aqueous etch step in which HF plus H3O⁺ breaks the Si-O bond of SiH3-OH, associative mechanism, 3 additional explicit waters, preformed etchant complex at 1 mol/L
functional: LC-ωPBE-D3(BJ)/SMD//B3LYP-D4
remark: this method missed its lab check; the change with temperature is unreliable
common logarithm of the transition-state theory (TST) rate per bond per second with 1 molar pre-associated etchant at 80 °C: 4.8

aqueous Si(OH)F2-F + H2O reaction (Si–F cleavage assisted by HF), associative attack at 1 molar etchant, with 3 more water molecules included explicitly
functional: LC-ωPBE-D3(BJ)/SMD//B3LYP-D4
remark: this method missed its lab check; the change with temperature is unreliable
log10 of the pseudo-first-order Eyring rate constant per bond in s⁻¹ at 80 °C and 1 mol/L etchant: 3.5